| Formula | System | Functional | Result |
|---|---|---|---|
| Ir(CH₂CHCH₂)(CH₂CHCH)* on Ir(211) | - | rev-vdW-DF2 | net QTAIM charge on the adsorbate -0.15 e; work function change upon adsorption at one adsorbate per 1.09 nm² -1.01 eV; highest harmonic wavenumber of the adsorbate 3098 cm⁻¹ |
| gaseous CClBrI2⁻ | doublet, anion of: bromochlorodiiodomethane | ωB97X-D3(BJ) | Hirshfeld charge on C -0.14 e; Hirshfeld charge on Cl -0.10 e; Hirshfeld charge on Br -0.12 e; lowest net atomic charge on I from Hirshfeld population analysis -0.52 e; maximum Hirshfeld atomic charge q_max(I) -0.12 e; Hirshfeld atomic spin population of carbon 0.37 |